DFT results

SO2 in P21 / SevenNet-l3i5+D3(BJ) (machine-learned potential) (remark: doubtful: it relaxed to a cell whose proportions differ from the given one's by over 8%) / formation energy: -1.12 eV/atom